{"compound": "Cd₃Se₂SnTe₂", "space_group": "R3m", "method": "mTASK", "density of states within about 0.2 eV of the Fermi level [states/eV per atom]": 0.111}